Computed values

We ran DFT (PBEsol) on Hf4GaSi [I422] (remark: without LO-TO splitting) and found that its highest zone-center phonon is 313 cm-1.
When intermetallic PdCo₈ [#139] (+1% (001) biaxial strain) is calculated with MEAM (force field) (remark: without LO-TO splitting), the highest zone-center phonon is 298 cm-1.